Computed values

formula & space group & system & theory & result \\
\hline
orthorhombic B$_3$TaV & Cmcm, #63 & - & r2SCAN & mass density 9.64 g/cm^3; signed distance to the hull of all other phases (positive above) 19 meV/atom; cohesion energy 7.05 eV/atom; density of states at the Fermi level 0.35 per eV per atom \\
V5GeSi2 & Fmmm & - & r2SCAN & mass density 6.09 g/cm^3; signed distance to the hull of all other phases (positive above) -1 meV/atom; cohesion energy 5.14 eV/atom; density of states at the Fermi level 0.54 per eV per atom \\
cubic InNi$_2$Sc & Fm$\bar{3}$m, #225 & - & r2SCAN & mass density 7.65 g/cm^3; signed distance to the hull of all other phases (positive above) 7 meV/atom; cohesion energy 4.39 eV/atom; density of states at the Fermi level 0.58 per eV per atom \\
Hf24ZnGe16 & P4/m & no spin & r2SCAN & mass density 11.99 g/cm^3; cohesion energy 5.98 eV/atom; density of states at the Fermi level 0.498 per eV per atom \\
orthorhombic Ca$_3$O$_7$Zr$_2$ & Cmcm, #63 & - & r2SCAN & mass density 4.20 g/cm^3; signed distance to the hull of all other phases (positive above) 61 meV/atom; cohesion energy 6.60 eV/atom \\
monoclinic O$_7$PbZr$_3$ & P2$_1$/m, #11 & - & r2SCAN & mass density 6.03 g/cm^3; signed distance to the hull of all other phases (positive above) 58 meV/atom; cohesion energy 6.85 eV/atom \\
cubic Hg$_{12}$Li & Im$\bar{3}$, #204 & - & r2SCAN+rVV10 & mass density 12.89 g/cm^3; cohesion energy 0.88 eV/atom; density of states at the Fermi level 0.24 per eV per atom \\
weberite-type O$_7$Sm$_3$Ta & C222$_1$, #20 & - & r2SCAN & mass density 7.93 g/cm^3; signed distance to the hull of all other phases (positive above) -30 meV/atom \\